DFT results

cubic rocksalt (B1) GaN with 8.33% lutetium substitution on the cation sublattice, cell and ions relaxed to zero stress, single Ga₄₄Lu₄N₄₈ SQS cell | r²SCAN+rVV10 (remark: not checked against measurements) | lattice constant a 4.265 Å